DFT results

According to RPBE ΔSCF on r2SCAN+rVV10 geometries, a surface Ta atom (bonded to 10 Ta, and to O of the adsorbate; 0.1 Å above the adsorbate-free surface's top heavy atom) beside reacted AlMe2(OiPr) (split into C5H12AlO (on Ta) and H (on Ta)) on clean Ta(110) (0.81 nm⁻² coverage) (remark: its lab check passed, but had no case like this; other products may be lower) has a Ta 4f7/2 binding energy (referenced to the Fermi level, calibrated to one measured line) of 22.08 eV and a XPS chemical shift of Ta 4f7/2 from the substrate component of 0.52 eV.